Q: What does r²SCAN on r²SCAN+rVV10 geometries give for a C atom (bonded to 3 H and Ga; one of 3 alike) of intact adsorbed GaMe3 on α-quartz SiO2(0001) with 9.7 geminal silanols per nm² (coverage 0.70 per nm²)?
A: The ground-state QTAIM charge of C is -0.39 e, the q$_{Bader}$(C) with the core hole (hole charge included) is -1.21 e, the extra electrons in the adsorbate's Bader volumes with the core hole relative to the ground state (overestimate of charge transfer) is 0.07 and the initial-state C 1s CLS range over like atoms (max − min) is 0.33 eV.

Task: estimate the PBEsol + defect scattering theory result for the $\mathrm{Ge_{Ir}}$ defect in cubic Ir (#225).
Answer: dilute-limit defect resistivity per at.% 4.04 μΩ cm per at.%

Q: What does HSE06 (partly with r²SCAN force constants) + T-matrix and Boltzmann transport give for the $\mathrm{Si_{In}}$ defect in indium phosphide InP (1×10²⁰ cm⁻³ of defects in the +1 charge state, neglecting phonon-carrier scattering) (remark: the same calculation in r2SCAN missed its lab check on dopants that give free carriers)?
A: The lattice thermal conductivity κ$_{L}$ at 300 K in the mass-only approximation for defect scattering is 39.4 W/m·K.

Q: What does LC-ωPBE give for a dangling bond on an N atom bonded to two Si, near the Si$_{3}$N$_{4}$–Si(001) interface (3.3 Å into the amorphous Si3N4 from interface 1, total charge 0, reaction: N• + H2 → N-H + H) (remark: one path at one site in one model; the bonds that change differ from those named; an end point may not be fully relaxed; not checked against measurements)?
A: The energy of the separated products relative to the separated reactants is -0.11 eV.

Task: estimate the a collision-limit estimate on CCSD(T)//PBE0-D3(BJ) result for the gas-phase reaction SiCl4 → SiCl3 + Cl (remark: not checked against measurements).
Answer: log10 of the upper-bound first-order rate constant (s⁻¹) in the high-pressure limit at 200 °C -32.0, log10 of the upper-bound first-order rate constant (s⁻¹) in the high-pressure limit at 300 °C -23.3 and log10 of the upper-bound first-order rate constant (s⁻¹) in the high-pressure limit at 400 °C -17.2

Task: estimate the ωB97M-V//ωB97X-D3(BJ) result for gaseous Al(EtCp)Me⁻ (rearranged, anion of: (ethylcyclopentadienyl)(methyl)aluminium).
Answer: lowest-energy spin multiplicity 1

Q: What does r²SCAN+rVV10 give for free-standing α-Al$_{2}$O$_{3}$ in the corundum structure (R$\bar{3}$c, (01$\bar{1}$2) slab, thickness = 8 cation layers) (+2% biaxially strained bare slab, indexed to a 4.8 × 4.8 × 13.0 Å cell) (remark: not checked against measurements)?
A: The average nearest-neighbour bond length in cation plane 1 counted inwards from the surface (mean of upper and lower faces) is 1.866 Å, the average nearest-neighbour bond length in cation plane 2 counted inwards from the surface (mean of upper and lower faces) is 1.923 Å, the average nearest-neighbour bond length in cation plane 3 counted inwards from the surface (mean of upper and lower faces) is 1.902 Å and the average nearest-neighbour bond length in cation plane 4 counted inwards from the surface (mean of upper and lower faces) is 1.915 Å.

Q: What does RPBE//rev-vdW-DF2 give for the elementary step CH$_{3}$N(CH$_{2}$)CH$_{2}$* + O* → CH$_{3}$N(CH)CH$_{2}$* + OH* on Mo(110) (remark: not checked against measurements)?
A: The reaction energy relative to isolated adsorbed species, without coadsorbate interactions is 0.76 eV.

Q: What does HSE06 on r²SCAN geometries give for an H atom (neighbours In at 1.91 Å (which has 5 O), In at 1.96 Å (5 O); nearest O at 2.85 and 2.86 Å) at an O vacancy holding one H (charge +1; as H on metal; the missing O was bonded to 2 In and 1 Zn; nearest metals In at 2.1 Å, In at 2.1 Å, Zn at 2.7 Å, Zn at 3.6 Å and Zn at 3.6 Å) in low-density amorphous InGaZnO$_{4}$ (5.53 g/cm³) (remark: such values missed their lab check, which had only other elements; a learned potential made the glass)?
A: The ²H quadrupole coupling constant C_Q is 0.061 MHz and the η (EFG) is 0.13.

Q: What does ωB97M-V//ωB97X-D3(BJ) give for gaseous Sc(SiMe3)Cl (name: chloro(trimethylsilyl)scandium) (remark: not checked against measurements; a ground state's spin is unsure; spin-contaminated)?
A: The adiabatic electron affinity is 1.11 eV.

Task: estimate the DFT-HSE06 result for orthorhombic intermetallic Mg$_{5}$Tl$_{2}$ (#72) (r2SCAN-relaxed structure, c < a < b).
Answer: specific Sharvin conductance, (111) plane 0.454 ×10¹⁵ S/m²

Task: estimate the DFT-PBEsol result for manganese at the coincidence-lattice interface between Ru(0001) and the Si-terminated (111) face of cubic 3C-SiC (one solute atom per 0.76 nm², with SiC strained 1.4% and 1.4% to fit a 4:3 surface-cell match at 30° rotation) (remark: the same calculation in r2SCAN missed its lab check; an idealized interface, with no sites tried inside the SiC).
Answer: Rice-Wang embrittlement energy per solute atom, signed negative for embrittlers and positive for cohesion enhancers, solute ending up on the Ru fracture surface -0.01 eV

Task: estimate the rev-vdW-DF2//r²SCAN+rVV10 result for SiH$_{3}$Cl adsorbed on the clean, buckled-dimer Ge(100)-p(2×2) surface (coverage 0.78 per nm², reacted: split into SiH3 (on Ge) and Cl (on Ge), 1 Si-Cl bond opened) (remark: the same calculation in r2SCAN+rVV10 missed its lab check; other products may be lower).
Answer: reactive chemisorption energy, gas-phase reference (negative = exothermic) -1.21 eV

Q: What does LAK with a full core hole on r²SCAN geometries give for an O atom (neighbours Ga at 1.86 Å (which has 4 O), Ga at 1.87 Å (4 O), Zn at 2.16 Å (4 O), Zn at 2.33 Å (4 O)) in a-In–Ga–Zn–O with cation ratio In:Ga:Zn = 1:3:2 (quenched structure 2 without defects, reorganized into a lower-energy form, spectrum broadened by 1 eV, energy scale aligned using the measured ZnO peak) (remark: not checked against measurements; a learned potential made the glass)?
A: The O K-edge XAS peak cross-section (1st of 3 peaks) is 1.23 Mb, the O K-edge XAS intensity at the top of peak 2 of 3 (as a cross section) is 1.10 Mb and the σ$_{peak}$ (O K-edge XAS, peak 3 of 3) is 0.38 Mb.

Q: What does DFT (LDA) give for polar orthorhombic (Pca21) ZrO2 with Ge on 6.25% of the cation sites and uncompensated vacancies on 1.56% of the O sites (stress-free, one quasi-random Zr30Ge2O63 cell, uniform polarization reversal with oxygen crossing the cation planes, through Pbcm) (remark: the same calculation in r2SCAN+rVV10 missed its lab check; real films switch at far lower fields)?
A: The intrinsic switching field from the maximum slope of the energy path, forward is 14.1 MV/cm and the E$_{c}$ (intrinsic, max. path slope, backward) is 13.7 MV/cm.

Q: What does dielectric-dependent range-separated hybrid r²SCAN give for a substitutional nitrogen pair on neighboring S sites in opposite sublayers of substrate-free monolayer MoS$_{2}$ (2H phase) (remark: such values missed their lab check)?
A: The (0/-1) CTL above the VBM is 1.96 eV, the (0/-1) CTL below the CBM is 0.79 eV, the vacuum-aligned ε(0/-1) is -4.69 eV, the (-1/-2) CTL above the VBM is 2.44 eV, the (-1/-2) CTL below the CBM is 0.31 eV and the vacuum-aligned ε(-1/-2) is -4.22 eV.

Task: estimate the RPBE//rev-vdW-DF2 result for CH$_{3}$NH* → CH$_{3}$* + NH* on Si-terminated C54-TiSi$_{2}$(111).
Answer: transition-state energy relative to the adsorbed reactant 1.85 eV

Task: estimate the r²SCAN with HSE06 band edges result for interstitial Ti in beta-Ga2O3 (C2/m) (remark: a lower state may be missing; an unsure finite-size correction; such peaks were too low in GaN).
Answer: free-to-bound emission peak (radiative hole capture, initial q = +3) 1.69 eV

Q: What does DFT-r2SCAN give for a Ga atom (bonded to 4 O; 3.74 Å from the defect) at interstitial H (charge -1; as a hydroxyl; nearest metals Zn at 2.3 Å, Ga at 2.3 Å, Ga at 2.5 Å, Ga at 3.2 Å and Zn at 3.3 Å) in amorphous oxide of Ga and Zn in the atomic ratio 1:1 (remark: not checked against measurements; a learned potential made the glass; it may ionize in a larger cell; metals trap two of the electrons, and in HSE06 such forms are almost never as stable as charge +1; includes a lasting rearrangement of the glass; without the cell's charged background, about 0.2 eV higher per unit of positive charge; with the core hole its sign may differ)?
A: The initial-state Ga 1s core-level shift (CLS) from the mean Ga binding energy in the defect-free film is -0.09 eV and the ΔE$_{B}$(Ga 1s, initial state) with respect to the same site in the defect-free cell is 0.01 eV.

Q: What does DD-PBE0 on HSE06 geometries give for $\mathrm{O_{C}}$–$\mathrm{F_{i}}$ in 4H-SiC (4H polytype, charge 0, spin 1/2, on the quasi-cubic site of C, about Cs symmetry, nucleus: O with 2 Si at 1.63 Å, part of the defect, 2.94 Å from the atom with the most spin)?
A: The Fermi contact hyperfine coupling a$_{iso}$ of ¹⁷O is -30.8 MHz, the ¹⁷O anisotropic hfi parameter (A∥ − a)/2 is -0.43 MHz, the ¹⁷O NQCC is -5.85 MHz and the site spin magnetisation (Voronoi-cell integration) is 0.011 electrons.

Task: estimate the LAK result for O_i in the Mo(110)/a-SiO$_{2}$/Mo(110) stack with 1.8 excess O per nm² (interface 1, 7.3 Å from the electrode's outermost plane, within the amorphous SiO$_{2}$, 8.9×10¹³ per cm²) (remark: one site in one model; includes another atom's leaving its site; only metastable here; includes a wider rearrangement of the stack; a lone defect's would differ; only one void was searched; not checked against measurements).
Answer: formation energy with E$_{F}$ at the electrode Fermi level, relative to O$_{2}$ molecules -0.09 eV

Q: What does B2GP-PLYP-D3(BJ)//ωB97X-D3(BJ) give for the gas-phase dissociation MoCp2Br → MoCpBr + Cp (remark: not checked against measurements)?
A: The bond dissociation energy D_0 is 3.93 eV.

Q: What does DFT-r2SCAN give for HfO$_{2}$ (Pca2₁) doped with Ce at 9.38% of the cation sublattice (fully relaxed Hf$_{29}$Ce$_{3}$O$_{64}$ supercell, one special quasi-random structure) (remark: not checked against measurements)?
A: The average ion-clamped dielectric constant ε$_{∞}$ is 4.93.

Task: estimate the DFT-HSE06 result for polar orthorhombic (Pca21) ZrO$_{2}$ with Nd on 12.5% of the cation sites and compensating vacancies on 3.12% of the O sites (σ = 0, Zr$_{28}$Nd$_{4}$O$_{62}$ SQS (one configuration), monodomain, direction 1 = longest axis, direction 3 = +P defined from the fluorite structure) (remark: not checked against measurements; the polar phase is strongly distorted).
Answer: C$_{44}$ 68 GPa, C$_{55}$ 54 GPa and C$_{66}$ 74 GPa